Q: What does r²SCAN+rVV10 give for a C atom (in C6H17HfN2O2; bonded to 2 H, N and C; one of 2 alike) of the adsorbed product of the step O-Hf(NEtMe)3* + H2O2 → O-Hf(NEtMe)2(OOH)* + HNEtMe (earlier: Hf(NEtMe)4 binds at O-H and loses NEtMe as HNEtMe) on α-cristobalite SiO2(101) surface with 4.9 single silanol groups per nm² (surface coverage 0.61 nm⁻²) (remark: the product may have lower forms)?
A: The minimum C–H bond length is 1.09 angstrom, the distance from C to its farthest bonded H neighbor is 1.10 angstrom, the d_C-N is 1.48 angstrom, the C-C bond distance is 1.52 angstrom and the perpendicular height above the outermost heavy atom of the adsorbate-free substrate is 3.0 angstrom.